Simulation summary

| formula | symmetry | system | theory | remark | result |
|---|---|---|---|---|---|
| orthorhombic ordered TiW0.5Mo0.5S4 | Pmm2, orthorhombic | neutral missing S atom (v_{S}) (next to 2 Mo and 1 Ti), 24-site supercell | r2SCAN-L | - | near-Fermi-level density of states (DOS, window half-width ≈ 0.4 eV) 0.456 states/eV per atom |
| CuGa2AsTe2 | F222 | - | PBEsol | doubtful: it relaxed to a cell whose proportions differ from the given one's by over 8% | K0 60 GPa |